Within r²SCAN+rVV10, K4Sb3 [Cmcm, no. 63] is found to have a reflectivity (450 nm) of 22 %, a reflectivity (550 nm) of 30 %, a reflectivity (633 nm) of 26 % and a reflectivity (650 nm) of 25 %.

Within r²SCAN, Ga2YLa [Amm2, no. 38] is found to have a reflectivity (450 nm) of 48 %, a reflectivity (550 nm) of 50 %, a reflectivity (633 nm) of 49 % and a reflectivity (650 nm) of 48 %.

Al5Ni2La [Immm, no. 71] was studied in r²SCAN, where its reflectivity (450 nm) equals 55 %, its reflectivity (550 nm) equals 57 %, its reflectivity (633 nm) equals 53 % and its reflectivity (650 nm) equals 52 %.

Within r²SCAN, Ni10TbSi2 [P4/nmm, no. 129] is found to have a reflectivity (450 nm) of 60 %, a reflectivity (550 nm) of 61 %, a reflectivity (633 nm) of 60 % and a reflectivity (650 nm) of 61 %.

Fe2MoSi [P4/mmm] was studied in r²SCAN, where its reflectivity (450 nm) equals 52 %, its reflectivity (550 nm) equals 58 %, its reflectivity (633 nm) equals 59 % and its reflectivity (650 nm) equals 59 %.

Within r²SCAN, ScB9N [R-3m, no. 166] is found to have a reflectivity (450 nm) of 27 %, a reflectivity (550 nm) of 24 %, a reflectivity (633 nm) of 18 % and a reflectivity (650 nm) of 19 %.

TiScSi2 [Amm2, no. 38] was studied in r²SCAN, where its reflectivity (450 nm) equals 44 %, its reflectivity (550 nm) equals 47 %, its reflectivity (633 nm) equals 46 % and its reflectivity (650 nm) equals 46 %.

Within r²SCAN, Ti2TaZn [P4/mmm] is found to have a reflectivity (450 nm) of 51 %, a reflectivity (550 nm) of 52 %, a reflectivity (633 nm) of 53 % and a reflectivity (650 nm) of 53 %.

Al4Rh5Mg [P4/mmm, no. 123] was studied in r²SCAN, where its reflectivity (450 nm) equals 48 %, its reflectivity (550 nm) equals 50 %, its reflectivity (633 nm) equals 53 % and its reflectivity (650 nm) equals 53 %.

Within r²SCAN, Zn2Ni4Y [I4/mmm, no. 139] is found to have a reflectivity (450 nm) of 59 %, a reflectivity (550 nm) of 61 %, a reflectivity (633 nm) of 62 % and a reflectivity (650 nm) of 62 %.

PdCu6Ag [P4/mmm] was studied in r²SCAN, where its reflectivity (450 nm) equals 56 %, its reflectivity (550 nm) equals 66 %, its reflectivity (633 nm) equals 71 % and its reflectivity (650 nm) equals 72 %.

Within r²SCAN, Al4Pd2ScY [Amm2, no. 38] is found to have a reflectivity (450 nm) of 49 %, a reflectivity (550 nm) of 55 %, a reflectivity (633 nm) of 56 % and a reflectivity (650 nm) of 57 %.

Within r²SCAN, GaPd2Y2 [Immm, no. 71] is found to have a reflectivity (450 nm) of 37 %, a reflectivity (550 nm) of 55 %, a reflectivity (633 nm) of 62 % and a reflectivity (650 nm) of 62 %.

Within r²SCAN, Sc5CS4 [I4/mmm, no. 139] is found to have a reflectivity (450 nm) of 20 %, a reflectivity (550 nm) of 25 %, a reflectivity (633 nm) of 25 % and a reflectivity (650 nm) of 26 %.

Within r²SCAN, Os3Sn7 [Im-3m] is found to have a reflectivity (450 nm) of 48 %, a reflectivity (550 nm) of 37 %, a reflectivity (633 nm) of 34 % and a reflectivity (650 nm) of 35 %.

Within r²SCAN, FeSc3C4 [Immm, no. 71] is found to have a reflectivity (450 nm) of 39 %, a reflectivity (550 nm) of 45 %, a reflectivity (633 nm) of 46 % and a reflectivity (650 nm) of 46 %.

Within r²SCAN, Rh2Ni [P4/nmm, no. 129] is found to have a reflectivity (450 nm) of 75 %, a reflectivity (550 nm) of 77 %, a reflectivity (633 nm) of 80 % and a reflectivity (650 nm) of 80 %.

Within r²SCAN, BaMg3Ga2 [C2/m] is found to have a reflectivity (450 nm) of 59 %, a reflectivity (550 nm) of 56 %, a reflectivity (633 nm) of 57 % and a reflectivity (650 nm) of 57 %.

NiCoTh2 [P21/m, no. 11] was studied in r²SCAN, where its reflectivity (450 nm) equals 58 %, its reflectivity (550 nm) equals 61 %, its reflectivity (633 nm) equals 61 % and its reflectivity (650 nm) equals 62 %.

Within r²SCAN, Ti6ON [P-31c, no. 163] is found to have a reflectivity (450 nm) of 52 %, a reflectivity (550 nm) of 51 %, a reflectivity (633 nm) of 55 % and a reflectivity (650 nm) of 55 %.

Within r²SCAN, InIr2Mg3La3 [P-62m, no. 189] is found to have a reflectivity (450 nm) of 57 %, a reflectivity (550 nm) of 56 %, a reflectivity (633 nm) of 58 % and a reflectivity (650 nm) of 59 %.

Within r²SCAN, GaNi2Si3 [C2221, no. 20] is found to have a reflectivity (450 nm) of 50 %, a reflectivity (550 nm) of 47 %, a reflectivity (633 nm) of 48 % and a reflectivity (650 nm) of 48 %.

SnGa3Pt2Ca2 [Cm, no. 8] was studied in r²SCAN, where its reflectivity (450 nm) equals 50 %, its reflectivity (550 nm) equals 51 %, its reflectivity (633 nm) equals 51 % and its reflectivity (650 nm) equals 52 %.

Ca5AgGa4 [P4/mmm] was studied in r²SCAN, where its reflectivity (450 nm) equals 51 %, its reflectivity (550 nm) equals 65 %, its reflectivity (633 nm) equals 71 % and its reflectivity (650 nm) equals 72 %.